Simulation summary

1. Ir5Pd in #164, Pt-for-Pd substitution, Pt doping level: 25%: PBEsol density of states within about 0.4 eV of the Fermi energy 1.019 states/eV per atom